At the LAK + Landauer transport level, substitutional Al on Ni sites at the Σ3 (111)[1-10] STGB in CsCl-structured NiAl (with 1.76 solute atoms per square nanometre) (remark: the same calculation in r2SCAN missed its lab check on pure metals' clean boundaries; may not be converged) shows a RA_doped − RA_clean of 0.065 fΩ m², a RA of 0.783 fΩ m², an electron reflection coefficient R (mean) of 45.8 % and a Landauer conductance per unit area of 0.5851 ×10¹⁵ S/m².
At the ωB97M-V//PBE0-D3(BJ) level, the gas-phase reaction MoEt6 + H2O → MoEt5(OH) + C2H6 (remark: not checked against measurements) shows a heat of reaction at 298 K (ΔH, negative if exothermic) of -133.8 kJ mol⁻¹, a Gibbs energy change on reaction at 298 K and 1 bar of -133 kJ mol⁻¹, a Gibbs energy change on reaction at 500 K and 1 bar of -135 kJ mol⁻¹ and a Gibbs energy change on reaction at 700 K and 1 bar of -136 kJ mol⁻¹.
According to r2SCAN on rescaled PBEsol geometries, a freestanding 0.4 nm thick membrane with (110) surface orientation, made of cubic CoAl (cobalt monoaluminide) (space group Pm-3m) (2-layer slab at 300 K, current in the [1-10] direction) (remark: not checked against measurements; functionals differ widely on its moments) has a width-normalized ballistic conductance of 5.23 G₀/nm, a ballistic conductance per unit cross-sectional area of 1.02 ×10¹⁵ S/m², a conductance per unit cross section relative to bulk in the ballistic limit of 2.68, a (σ/τ)/(σ/τ)_bulk at equal constant τ of 3.10 and a majority-spin ballistic conductance fraction G_maj/(G_maj + G_min) of 55 %.
At the r2SCAN with semicore states level, an O atom (bonded to 2 In and 2 Zn at 2.00 to 2.33 Å) in amorphous InZnO_x (In/Zn = 1/1) (melt-quench model no. 1, without defects) (remark: such values missed their lab check; a learned potential made the glass) shows an electric quadrupole coupling constant C_Q of the O-17 nucleus of 1.81 MHz.
At the hybrid DFT (HSE06) level, C_{O} in monoclinic HfZrO4 (hafnium zirconate) (space group Pc) (ordered phase of the alloy, minimum-energy defect configuration at each q) (remark: not checked against measurements) shows a relaxation volume for q = +3, E_F at the VBM of 7.7 Å³ and a relaxation volume (charge state +3, electron reservoir at the CBM) of 13.0 Å³.
At the PBEsol (partly with r2SCAN force constants) + T-matrix and Boltzmann transport level, W_{i} in zinc blende gallium(III) arsenide (space group F-43m) (charge-neutral) (remark: the same calculation in r2SCAN missed its lab check; from a small supercell, whose images affect the defect strongly; the force constants are rough) shows a lattice thermal conductivity κ_L (300 K, 1e17 defects/cm³) of 35.8 W/(m K), a lattice component of the thermal conductivity at 300 K with 1 × 10¹⁸ defects per cm³ of 34.5 W/(m K), a κ_L at 300 K with 1 × 10¹⁹ defects/cm³ of 27.8 W/(m K), a lattice thermal conductivity κ_L (300 K, 1e20 defects/cm³) of 14.9 W/(m K) and a κ_L at 300 K with 1 × 10²¹ defects/cm³ of 5.74 W/(m K).
According to LAK on r2SCAN geometries, a Zn atom (bonded to 4 O; 2.63 Å from the defect) at an O vacancy holding two H (charge 0; as two H on metals; the missing O was bonded to 1 Ga and 3 Zn; nearest metals Zn at 1.6 Å, Ga at 1.9 Å, Zn at 1.9 Å, Zn at 3.0 Å and Zn at 3.2 Å) in amorphous GaZnO_x (Ga/Zn = 1/2) (remark: such values missed their lab check; a learned potential made the glass) has a ⁶⁷Zn quadrupolar coupling constant C_Q of -27.0 MHz.
At the r2SCAN+rVV10 level, bis(2,4-dimethylpentadienyl)ruthenium adsorbed on amorphous MoO3 with 4.1 OH per nm² (a model of molybdenum's native oxide) (1.46 nm² cell) (remark: not checked against measurements; a structure isn't fully relaxed; includes a surface proton's move; its electronic state is in doubt; one patch of a glass that a learned potential made) shows a molecular E_ads, negative for exothermic adsorption of -1.65 eV.
According to harmonic transition-state theory on RPBE//rev-vdW-DF2, the reaction H2* → 2 H* on Mo(111) has a log10(k_1/s⁻¹), forward step, T = 200 °C of 12.6, a log10(k_1/s⁻¹), forward step, T = 300 °C of 12.6, a log10(k_1/s⁻¹), forward step, T = 400 °C of 12.7, a log10 of the reverse reaction rate per site in s⁻¹ at unit coverages and 300 °C of 4.7 and a log10 of the reactive sticking probability at 300 °C of -1.8.
At the r2SCAN+rVV10 level, the reaction H2O(g) + H* → OH* + H2(g) (exchange with a surface group; the molecule's H atom bonds to the surface group's H atom, and the rest of the molecule stays on the surface) at a surface Ga atom on H-passivated GaN(0001) (75% H coverage of the top-layer atoms, lateral cell area 1.05 nm²) shows a ZPE(adsorbed state before reaction) − ZPE(separated reactants) of 0.11 eV and a change in zero-point energy from the separated reactants to the separated products of -0.12 eV.
At the TASK on r2SCAN+rVV10 geometries level, (001)-oriented polar orthorhombic Hf0.5Zr0.5O2 (space group Pca2_1) between short-circuited titanium-terminated TiN(111) electrodes (8 cation planes thick, ordered alloy, rock-salt TiN strained to fit the film, abrupt single-domain model, polarization counted from cubic fluorite, with Ti in place of all the outermost cations at its top interface) (remark: not checked against measurements; sensitive to spin) shows a difference in average electron barrier height of the two interfaces (polarization up minus down) of -0.17 eV.
According to r2SCAN+rVV10, a single Al adatom on Al(100) (remark: this method missed its lab check on barriers) has an adatom migration barrier for hopping in the most favorable direction of 0.636 eV and a surface exchange barrier of 0.244 eV.
At the B2GP-PLYP-D3(BJ)//ωB97X-D3(BJ) level, gaseous IrHCl2⁺ (quartet, cation of: dichlorohydridoiridium) (remark: the doublet is spin-contaminated, so the true gap may differ much) shows a doublet–quartet electronic energy gap (E_D − E_Q) of 0.15 eV.
According to CCSD(T)//ωB97X-D3(BJ), the fragmentation of TiH into titanium and hydrogen atoms in the vapor phase (remark: not checked against measurements; a ground state's spin is unsure) has a dissociation energy at 0 K of 2.11 eV.
According to rev-vdW-DF2//r2SCAN+rVV10, the reaction [C6H13S]* + HfCl4 → Cl* + [C6H13S]HfCl3 at a full inhibitor layer of hexanethiol (bound by HexSH + OH* → C6H13S* + H2O; 4.2 per nm²) on amorphous HfO2 with 6.7 OH per nm² (1.19 nm² cell) (remark: not checked against measurements; from a constrained structure, not a true saddle; one patch of a glass that a learned potential made; the top may be a constrained point on the way into the layer) has an E_TS − E(separated reactants) of 0.31 eV.
At the PBE0-D3(BJ)//ωB97X-D3(BJ) level, gaseous Ni(CO)3(N2) (name: tricarbonyl(dinitrogen)nickel) (remark: not checked against measurements) shows an adiabatic electron affinity (AEA) with the anion as a loose complex of fragments of 1.00 eV and a VDE of the anionic complex of weakly interacting fragments of 1.34 eV.
At the DFT (r2SCAN) level, the P-4m2 phase of Si3Ge with gallium substituted for 2.08% of its silicon atoms (7.5×10²⁰ dopants per cm³) (ordered alloy, periodic array of neutral dopants, site beside 2 Si and 2 Ge, at the undoped r2SCAN lattice, site symmetry mm2, no spin-orbit coupling) (remark: the same calculation in HSE06 missed its lab check; another form is close in energy, and other methods may prefer it) shows a rigid-band c-axis hole optical mass of the dopant-free host at the same carrier concentration of 0.343 mₑ and a hole optical effective mass perpendicular to c from the rigid bands of the pristine host at equal carrier density of 0.344 mₑ.
At the PW6B95-D3(BJ)//ωB97X-D3(BJ) level, the gas-phase ligand exchange TiCl4 + Al(C2H5)3 → Ti(C2H5)Cl3 + Al(C2H5)2Cl (remark: not checked against measurements) shows a TS enthalpy at 298 K relative to separated reactants (singlet pathway, step 2 of 2) of -38.1 kJ mol⁻¹.
At the r2SCAN+rVV10 level, NiCp2 adsorbed on Si(100)-(2×1), with one Cl on each dimer atom (not dissociated, surface concentration 0.85E14 cm-2) (remark: the gap nearly closes, so it's sensitive to the cell and method) shows a deformation energy of the substrate of 0.01 eV, an E(adsorbate in adsorbed geometry) − E(relaxed free adsorbate) of 0.01 eV, an interaction energy (E_int) of the distorted fragments, adsorbate and surface of -0.57 eV and a nonlocal vdW term of the adsorption energy of -0.37 eV.
At the DFT (r2SCAN) level, cubic Rh (metallic rhodium) (space group Fm-3m) (sheared along [11-2] on the (111) plane with hydrostatic pressure held at 4 GPa, remaining stresses relaxed, stress and strain referenced to the hydrostatically compressed crystal) shows an enthalpy change on shearing to 1.4% strain at constant pressure of 1.2 meV/atom, an enthalpy change on shearing to 3.5% strain at constant pressure of 7.5 meV/atom, an enthalpy change on shearing to 7% strain at constant pressure of 28.7 meV/atom, an enthalpy change on shearing to 10.5% strain at constant pressure of 60.2 meV/atom, an enthalpy change on shearing to 12.2% strain at constant pressure of 78.5 meV/atom and an enthalpy change on shearing to 14% strain at constant pressure of 97.6 meV/atom.
According to rev-vdW-DF2//r2SCAN+rVV10, the etch reaction ZrF4(s) + NH3(g) → ZrF4(NH3)(g) of bulk solid ZrF4 (space group C2/c) (remark: only r2SCAN+rVV10 has a lab check's verdict) has a total reaction energy per atom removed of 0.96 eV.
According to B2GP-PLYP-D3(BJ)//ωB97X-D3(BJ), the vapor-phase elimination of atomic H from PH2I to give PHI (remark: not checked against measurements) has a dissociation energy at 0 K of 3.16 eV.
According to a collision-limit estimate on r2SCAN-D4//PBE0-D3(BJ), the gas-phase reaction HfMeCl3 → HfMeCl2 + Cl (remark: not checked against measurements) has a maximum possible log10 k∞ at 200 °C, k∞ in s⁻¹ of -40.0, a maximum possible log10 k∞ at 300 °C, k∞ in s⁻¹ of -29.9 and a maximum possible log10 k∞ at 400 °C, k∞ in s⁻¹ of -22.9.
At the hybrid DFT (HSE06) level, an N vacancy near the SiO2/GaN interface, polar faces of GaN (in GaN, 3.9 Å from interface 1 (GaN (0001), Ga face, against SiO2), 4 Ga neighbours) (remark: one site in one model; shallow levels aren't counted) shows a charge state with minimum formation energy at the GaN VBM of 3 e and a thermodynamically stable charge state at E_F = E_CBM in GaN of -1 e.